First-principles data

At the r2SCAN+rVV10 level, CoCp2 adsorbed on bare Si(100), with buckled dimers (p(2×2)) (molecular adsorption, coverage 0.85 nm⁻²) (remark: this method missed its lab check; partly dissociated, with a bond stretched by over 18%) shows an Ead (negative values indicate attraction to the surface) of -2.42 eV. According to rev-vdW-DF2//r2SCAN+rVV10, SiH₃(NiPr₂) adsorbed on the hydroxylated (1̄11) surface of monoclinic HfO₂ carrying 2.3 terminal OH, 2.3 bridging OH and 2.3 H₂O per nm² (molecular adsorption, coverage 0.76 nm⁻²) (remark: not checked against measurements) has an Ead (negative values indicate attraction to the surface) of -0.64 eV. According to HSE06-D3//r2SCAN+rVV10, Si₂Cl₆ on clean MgO(100) (molecular adsorption, coverage 0.71 nm⁻²) (remark: not checked against measurements; a bond of the surface opens) has an Ead (negative values indicate attraction to the surface) of -2.38 eV. At the r2SCAN+rVV10 level, CH3COOH adsorbed on bare Mo(110) (molecular adsorption, coverage 0.89 nm⁻²) (remark: this method missed its lab check) shows an Ead (negative values indicate attraction to the surface) of -1.94 eV. According to RPBE-D3//r2SCAN+rVV10, TaCl5 adsorbed on bare InP(110) (coverage 0.68 per nm², intact) (remark: the same calculation in r2SCAN+rVV10 missed its lab check) has an Ead (negative values indicate attraction to the surface) of -1.57 eV. At the r2SCAN+rVV10 level, MeSO3H adsorbed on TiN(111), with a full layer of O in the places of the next N (molecular adsorption, coverage 1.08 nm⁻²) (remark: not checked against measurements; an idealized termination; at best metastable, as a reacted form is lower in r2SCAN+rVV10; a bond of the surface opens) shows an Ead (negative values indicate attraction to the surface) of -0.93 eV. At the r2SCAN+rVV10//rev-vdW-DF2 level, CH₃CHCH₂ on Ir(211) with 3.7 preadsorbed O atoms per nm² (slab cell with a surface area of 1.09 nm²) (remark: the same calculation in rev-vdW-DF2 missed its lab check on clean surfaces) shows an adsorption energy, with more negative values meaning stronger binding of -1.55 eV and a change in E_ads with respect to the pristine surface (positive = less strongly bound) of 0.73 eV. According to r2SCAN+rVV10, adsorbed SiCl₂ on hydroxylated anatase-TiO₂(001), 4.7 terminal OH/nm² (molecular adsorption, coverage 0.78 nm⁻²) (remark: not checked against measurements; the gap nearly closes, so it's sensitive to the cell and method; the real surface's reconstruction is left out; a bond of the surface opens) has an Ead (negative values indicate attraction to the surface) of -3.36 eV. At the RPA+rSE@PBEsol//r2SCAN+rVV10 level, HF adsorbed on F-bearing α-quartz SiO₂(0001) (9.7 F per nm²) (molecular adsorption, coverage 0.70 nm⁻²) (remark: not checked against measurements) shows an Ead (negative values indicate attraction to the surface) of -0.26 eV. According to RPBE-D3//r2SCAN+rVV10, Hf(NEtMe)4 adsorbed on bare monoclinic ZrO2(-111) (molecular adsorption, coverage 0.75 nm⁻²) (remark: not checked against measurements) has an Ead (negative values indicate attraction to the surface) of -2.93 eV. According to rev-vdW-DF2//r2SCAN+rVV10, RuCp2 adsorbed on amorphous InGaZnO4 with 6.9 OH per nm² (coverage 0.86 per nm², intact) (remark: not checked against measurements; one small patch, and a learned potential made the glass; the surface is metastable, as it has a lower form) has an Ead (negative values indicate attraction to the surface) of -0.82 eV. According to r2SCAN+rVV10, Te(SiMe3)2 adsorbed on hydroxylated α-Al2O3(0001), with 15.3 bridging OH per nm² (coverage 0.73 per nm², intact) (remark: not checked against measurements) has an Ead (negative values indicate attraction to the surface) of -0.90 eV.